Computed values

PBE0 run on Hg₂STe in P3m1, +2% uniaxial strain along [0001] (remark: doubtful: the run may have ended in a false, metastable or unconverged electronic or spin state) finished: computed E_gap = 0.50 eV